r²SCAN shifted to the HSE06 gap run on monoclinic Be3(AsO4)2·2H2O (C2/c, no. 15) finished: long-wavelength refractive index = 1.61, high-frequency dielectric constant = 2.59, RI at 589 nm = 1.62, Δn (long-wavelength limit) = 0.018, Δn at 589 nm = 0.018, Abbe no. = 68
r²SCAN+rVV10 shifted to the HSE06 gap run on CsScTe2 (R-3m) finished: long-wavelength refractive index = 2.64, high-frequency dielectric constant = 6.96, RI at 589 nm = 3.25, Δn (long-wavelength limit) = 0.183, Δn at 589 nm = 0.609, energy at which direct absorption first reaches 1 per micrometre = 2.17 eV
r²SCAN+U shifted to the HSE06 gap run on Ba2Cu2NiF12 (P-1) finished: long-wavelength refractive index = 1.90, high-frequency dielectric constant = 3.59, RI at 589 nm = 1.41, Δn (long-wavelength limit) = 0.284, Δn at 589 nm = 0.778, energy at which direct absorption first reaches 1 per micrometre = 1.54 eV
r²SCAN+rVV10 shifted to the HSE06 gap run on monoclinic Br2CuFRb (P21/m, no. 11) finished: long-wavelength refractive index = 1.93, high-frequency dielectric constant = 3.72, RI at 589 nm = 2.21, Δn (long-wavelength limit) = 0.306, Δn at 589 nm = 0.786, energy at which direct absorption first reaches 1 per micrometre = 2.28 eV
r²SCAN+U shifted to the HSE06 gap run on Mg6CrO8 (Fm-3m) finished: long-wavelength refractive index = 1.83, high-frequency dielectric constant = 3.33, RI at 589 nm = 1.88, Abbe no. = 17, energy at which direct absorption first reaches 1 per micrometre = 2.90 eV, theoretical offset of the absorption onset above the band gap = 0.06 eV
r²SCAN+rVV10 shifted to the HSE06 gap run on NaInAl2Br8 (P-3m1) finished: long-wavelength refractive index = 1.75, high-frequency dielectric constant = 3.05, RI at 589 nm = 1.79, Δn (long-wavelength limit) = 0.030, Δn at 589 nm = 0.032, Abbe no. = 24
r²SCAN shifted to the HSE06 gap run on KRaAmWO6 (F-43m) finished: long-wavelength refractive index = 2.15, high-frequency dielectric constant = 4.61, RI at 589 nm = 2.28, energy at which direct absorption first reaches 1 per micrometre = 2.41 eV, theoretical offset of the absorption onset above the band gap = 0.23 eV, energy at which direct absorption first reaches 10 per micrometre = 2.86 eV
r²SCAN shifted to the HSE06 gap run on trigonal LuO8Se2Tl (P-3m1, no. 164) finished: long-wavelength refractive index = 1.71, high-frequency dielectric constant = 2.91, RI at 589 nm = 1.73, Δn (long-wavelength limit) = 0.025, Δn at 589 nm = 0.025, Abbe no. = 45